With HSE06-D3(BJ)//r²SCAN+rVV10 with a ωB97M-V cluster correction, we obtain for the etch step (*N)2(*NH)Si(OH) + HF(g) → (*N)2SiF(OH)···*NH2 (HF adding across the Si-N back bond (to *NH)) on β-Si3N4(0001) surface with 6.0 OH groups and 6.0 NH groups per nm² (simulation box with 1.50 nm² in-plane area) (remark: r2SCAN+rVV10 missed its lab check on barriers; the surface is metastable, as it has a lower form) an activation barrier (from the adsorbed state) of 1.14 eV, a transition-state energy (relative to the separated reactants) of 0.64 eV and a reverse barrier (from an intermediate) of 0.22 eV.